LiMgPdHg [F-43m], Zn substituting for Hg, 1 in 8 by rev-vdW-DF2 (remark: doubtful: it includes the strain energy of another functional's geometry) => substitution energy E_sub -0.09 eV
Na3VO4 [I-42m], Ti substituting for V, 1 in 4 by PBEsol => substitution energy E_sub 1.64 eV
NbZrO4 [P-4m2, #115], point defect Ta_{Zr}, 1 out of 4 by LDA (remark: doubtful: it includes the strain energy of another functional's geometry) => substitution energy E_sub 2.93 eV
LuFe2 [Fd-3m], Cu substituting for Fe, 1 in 16 by PET-OMat-S (machine-learned potential) => substitution energy E_sub 0.14 eV